Compound & Symmetry & System & Theory & Remark & Highest-frequency Γ mode without LO–TO splitting [cm-1] \\
\hline
AlPS2Se2 & #5 & - & DFT (LDA) & without LO-TO splitting & 533 \\
MnCuF6 & R-3 & on the lattice of MnAgF6 & CHGNet 0.3.0 (machine-learned potential) & without LO-TO splitting & 506 \\